Simulation summary

formula, symmetry, system, functional, remark, result
monoclinic SrMoF7, P21, -, r2SCAN+U, -, phonon free energy at 50 K 53 meV per atom; phonon free energy at 100 K 50 meV per atom; phonon free energy at 200 K 37 meV per atom; phonon free energy at 298 K 15 meV per atom; phonon free energy at 600 K -90 meV per atom; phonon free energy at 1000 K -287 meV per atom
orthorhombic BaNd2NiO5, Immm, for T = 300 K, r2SCAN+U, -, lattice thermal conductivity along the a axis within a single 100 nm grain 2.6 W/(m K); intragrain lattice thermal conductivity along b for a grain size of 100 nm 1.7 W/(m K); grain-interior phonon thermal conductivity parallel to c at 100 nm grain size 1.3 W/(m K)
4H-SiC, P63mc, -, DFT (r2SCAN), signs depend on the cell's orientation, electro-optic coefficient r51 0.27 pm/V; electro-optic coefficient r13 0.25 pm/V; electro-optic coefficient r33 -0.05 pm/V
Ti3GaC2 MAX phase, -, -, DFT (r2SCAN), -, mean linear expansion coefficient α at 100 K 3.1 10⁻⁶/K; mean linear expansion coefficient α at 200 K 5.7 10⁻⁶/K; mean linear expansion coefficient α at room temperature 7.0 10⁻⁶/K; mean linear expansion coefficient α at 400 K 7.7 10⁻⁶/K; mean linear expansion coefficient α at 500 K 8.1 10⁻⁶/K; mean linear expansion coefficient α at 700 K 8.5 10⁻⁶/K
RbGd2CuS4, Cmcm, at 600 K, DFT (r2SCAN), -, frequency at which the normalised accumulated lattice thermal conductivity reaches 50% 43 1/cm; frequency at which the normalised accumulated lattice thermal conductivity reaches 90% 92 1/cm
rhombohedral NaSn2(AsO4)3, R-3c, -, DFT (r2SCAN), has imaginary modes, ion-clamped dielectric constant 2.91; index of refraction (n) 1.71; Δn 0.019; electronic zero-frequency reflectivity R(0) 0.068; electronic polarizability αe 24.8 Å³ per formula unit; maximum polar-mode LO frequency ωLO 1036 1/cm
rocksalt ScS, -, -, DFT (r2SCAN), -, Sc-projected mean phonon frequency 172 1/cm; S-projected mean phonon frequency 273 1/cm
triclinic MgCoGe2O6, P-1, -, r2SCAN+U, -, averaged Mg self-IFC 155 N/m; averaged Co self-IFC 185 N/m; averaged Ge self-IFC 569 N/m; averaged O self-IFC 264 N/m
Sr3Mn2O6, I4/mmm, at 600 K, r2SCAN+U, -, Λ_median of heat-carrying phonons 9.0 nm; median speed of heat-carrying phonons 3.4 km/s; median τ of heat-carrying phonons 2.8 ps
monoclinic Sr2Mg2Sb3, C2/m, for T = 300 K, r2SCAN+rVV10, -, lattice thermal conductivity along the a axis within a single 100 nm grain 1.4 W/(m K); intragrain lattice thermal conductivity along b for a grain size of 100 nm 2.0 W/(m K); grain-interior phonon thermal conductivity parallel to c at 100 nm grain size 1.5 W/(m K)
spodiosite-type Ca2(PO4)Cl, -, -, DFT (r2SCAN), without LO-TO splitting, top zone-centre optical mode 1096 1/cm
half-Heusler TiRhBi, -, -, hybrid DFT (HSE06), -, ion-clamped dielectric constant 18.1; index of refraction (n) 4.26; Δn 0.000; electronic zero-frequency reflectivity R(0) 0.384; electronic polarizability αe 12.3 Å³ per formula unit
monoclinic LaP7, P21/c, -, DFT (r2SCAN), without LO-TO splitting, top zone-centre optical mode 493 1/cm
CaRu2P2, I4/mmm, -, DFT (r2SCAN), -, upper limit of the phonon spectrum 417 1/cm; average phonon frequency 242 1/cm; Debye temperature from the mean lattice vibrational frequency 464 K; maximum phonon gap 72 1/cm; zero-point energy 45.0 meV per atom; specific heat cv at 298 K 0.361 J/(g K)
trigonal AgMgCrF6, P-31c, -, r2SCAN+U and HSE06, -, maximum polar-mode LO frequency ωLO 616 1/cm
monoclinic BaIn2Si3O10, P21/m, for T = 300 K, DFT (r2SCAN), -, lattice thermal conductivity (kL) 3.8 W/(m K); phonon thermal conductivity of the isotopically pure crystal 3.8 W/(m K); lattice thermal conductivity κL for 100 nm grains 2.6 W/(m K); phonon thermal diffusivity Dph 1.7 mm²/s; volumetric specific heat at constant volume 2.23 MJ/(m³ K); heat-capacity-weighted anharmonic linewidth (% of frequency) 1.8
monoclinic Cr3Se3S, Cm, for T = 300 K, DFT (r2SCAN), -, cubic-to-harmonic force ratio in percent at classical thermal displacements 18; 4ph percentage of the scattering rate of heat-carrying modes 4; percentage contribution of tunneling to thermal conductivity 2
tetragonal Ba2AuScO4, P4/mmm, for T = 300 K, DFT (r2SCAN), -, frequency at which the normalised accumulated lattice thermal conductivity reaches 50% 63 1/cm; frequency at which the normalised accumulated lattice thermal conductivity reaches 90% 347 1/cm
Cs2Cr2USe6, C2/m, at 300 K, r2SCAN+rVV10, -, lattice thermal conductivity along the a axis within a single 100 nm grain 1.3 W/(m K); intragrain lattice thermal conductivity along b for a grain size of 100 nm 1.2 W/(m K); grain-interior phonon thermal conductivity parallel to c at 100 nm grain size 0.65 W/(m K)
YAg3P2S8, C2/c, at 300 K, DFT (r2SCAN), -, frequency below which phonons contribute 50% of κL in 100 nm grains 26 1/cm; frequency below which phonons contribute 90% of κL in 100 nm grains 97 1/cm
orthorhombic BaSrMgAs2, Cmc21, -, r2SCAN+rVV10, -, formation enthalpy -1.3 eV per atom
NiAs-type IrSn, -, for T = 600 K, DFT (r2SCAN), -, Λ_median of heat-carrying phonons 7.7 nm; median speed of heat-carrying phonons 2.1 km/s; median τ of heat-carrying phonons 3.7 ps
orthorhombic La2Bi2Ti3O12, Fmm2, -, DFT (r2SCAN), -, strongest IR peak position 222 1/cm; IIR of the strongest band 3814 km/mol; ΣI_IR 30401 km/mol; maximum polar-mode LO frequency ωLO 845 1/cm
orthorhombic ordered TiGe0.5Si1.5, Pmmn, for T = 600 K, DFT (r2SCAN), "metallic, and in good metals electrons carry most of the heat; by r2SCAN, their part is 38 W/(m K) at 300 K; the lattice part leaves out scattering by electrons, so may be too high", a-axis lattice thermal conductivity 12 W/(m K); b-axis lattice thermal conductivity 12 W/(m K); lattice part of the thermal conductivity along c 3.6 W/(m K)